Crystal; Space group; Case; measured; Method; Remark; Result
orthorhombic MgRh₂Si; Cmcm, No. 63; neutral vacant Rh site, cell size N_atoms = 24; -; rev-vdW-DF2; -; N(E) within ~0.4 eV of EF 0.501 states/eV per atom
monoclinic Se₂Si; P2₁/c, No. 14; substitutional Re on the Si site (site 2 of 2), on 1 of 8 sublattice sites; undoped Se2Si (phase not stated): band gap 2.4 eV; r2SCAN+D3(BJ); -; "calculated largest Eg near the Fermi energy 0.704 eV; calculated E_LUMO − E_HOMO 0.704 eV"
tetragonal Al₅MgSc₄; P4/mmm, No. 123; (110) facet, 6.7 Å thick film; -; r²SCAN; -; "mean NN distance 2.896 Å; film thickness measured between the outermost atomic centers 5.327 Å; minimum interatomic distance 2.760 Å"
L12 GeNi₃; -; substitutional Zn on the Ge site, on 1 of 8 sublattice sites; -; r2SCAN+SOC; -; substitution energy E_sub 0.63 eV
trigonal CdS₂Se₄Zn₅; P3m1, No. 156; -; -; HSE; -; "lattice parameter along the a axis 4.014 Å; c-axis lattice parameter 19.73 Å"
ilmenite-type LiNbO₃; -; -; LiNbO3 (trigonal, R3c): band gap 4.0 eV; mBEEF; -; "calculated largest Eg near the Fermi energy 4.394 eV; calculated E_LUMO − E_HOMO 4.394 eV"
hexagonal PbTe; P6₃/mmc, No. 194; (11-20) facet, 13.5 Å thick film; -; GGA-PBEsol; -; surface formation energy 0.34 J m⁻²
monoclinic La₃Ru₂Sn₇; P2/m, No. 10; substitutional Al on the Sn site (site 2 of 4), on 1 of 14 sublattice sites; -; r²SCAN; -; N(E) within ~0.4 eV of EF 0.597 states/eV per atom
Gd2S3-type O₃Y₂; -; -; O3Y2 (C): formation enthalpy -1905.3 kJ/mol, or -3.9494 eV/atom (298 K); MACE-MPA-0 (machine-learned potential); -; ΔHf -3.59 eV/atom
TiNb2Sb; P42/mmc; neutral Ti-on-Nb antisite, 32-atom cell; -; r²SCAN; -; "mean outward displacement of first-shell atoms from the defect site -0.001 Å; largest displacement of a host atom 0.024 Å"
orthorhombic In₂S₄Sc; Imma, No. 74; neutral vacant Sc site, 28-atom cell, μi = μi(pure element); -; PET-MAD-S 1.6 (machine-learned potential); -; E_f 3.10 eV
tetragonal CaPt₂SiZn; P4/nmm, No. 129; neutral vacant Zn site, cell size N_atoms = 30; -; GAM; -; N(E) within ~0.4 eV of EF 0.457 states/eV per atom
trigonal Pt₅Se₈Te₂; P-3m1, No. 164; -; -; HSE06+D3(BJ); -; N(E) within ~0.4 eV of EF 0.229 states/eV per atom
monoclinic Lu₂MgO₆Ti; P2₁/c, No. 14; neutral vacant Ti site, 40-atom cell, μi = μi(pure element); -; r²SCAN; -; E_f 15.95 eV
Zr2FeSi2; C2/m; neutral C interstitial, 30-atom cell; -; EV93; -; N(E) within ~0.4 eV of EF 0.593 states/eV per atom
α-Cl₃Tc; -; substitutional Ru on the Tc site, on 1 of 6 sublattice sites; -; rVV10; -; substitution energy E_sub 1.02 eV
triclinic AsIr₄Sb₃Te₄; P1, No. 1; -; -; GGA-PBEsol; doubtful; hole conductivity effective mass (directional harmonic mean) 0.288 m₀
Sr3Mg4La; P4/mmm; Ca substituting for Sr (8-fold site), 1 in 12; -; GGA-PBEsol; -; N(E) within ~0.4 eV of EF 0.930 states/eV per atom
rhombohedral Cd₃O₇Zn₄; R3m, No. 160; neutral Zn on the Cd site (site 1 of 3), 42-atom cell, μi = μi(pure element); -; SevenNet-0 (machine-learned potential); -; E_f -1.01 eV
scheelite-type CaMoO₄; -; substitutional K on the Ca site, on 1 of 4 sublattice sites; -; HLE17; -; "total magnetic moment per cell 1 μ_B; largest local spin magnetic moment μ_spin 0.170 μ_B"
tetragonal CdHg₄Se₂Te₃; I-4m2, No. 119; -; -; r²SCAN; -; calculated energy gap 0.00 eV
ScTiCu4Al2; P4/mmm; Hg substituting for Al (14-fold site), 1 in 8; -; LDA; doubtful: it includes the strain energy of another functional's geometry; substitution energy E_sub 0.59 eV
tetragonal La₂Sb; I4/mmm, No. 139; (100) facet, 9.1 Å thick film; -; GGA-PBEsol; -; N(E) within ~0.2 eV of EF 1.332 states/eV per atom
trigonal Al₂Cu₄Ti₃; P-3m1, No. 164; (11-20) facet, 8.5 Å thick film; -; LDA; -; electron work function 4.29 eV
Ba2Pt3; Cmce; (110) surface, 9.7 Å film; -; r2SCAN+D3(BJ); -; surface formation energy 1.17 J m⁻²
tetragonal AgZnZr₄; P4/mmm, No. 123; (101) facet, 9.4 Å thick film; -; r²SCAN; -; "mean NN distance 2.943 Å; film thickness measured between the outermost atomic centers 8.053 Å; minimum interatomic distance 2.850 Å"
CuBO2; I-42d; Al substituting for B, 1 in 10; -; LDA; doubtful: it includes the strain energy of another functional's geometry; substitution energy E_sub -1.58 eV
triclinic S₇SeY₄; P1, No. 1; -; -; SevenNet-0+D3(BJ) (machine-learned potential); -; B0 69 GPa
SrO; P63/mmc; (10-11) surface, 6.0 Å film; -; r²SCAN; -; VBM depth below vacuum 4.62 eV
rhombohedral S₂Sb₂Te; R-3m, No. 166; -; -; PBEsol+D3; doubtful: it relaxed to a cell whose proportions differ from the given one's by over 8%; ΔHf -0.24 eV/atom
Mo5RuIrAl; Pmm2; neutral Ir vacancy, 32-atom cell; -; r²SCAN; -; N(E) within ~0.4 eV of EF 0.712 states/eV per atom
Pd2In3; P-3m1; -; a = 4.535, c = 5.512 Å (D5_13); r²SCAN; -; "lattice parameter along the a axis 4.553 Å; c-axis lattice parameter 5.562 Å"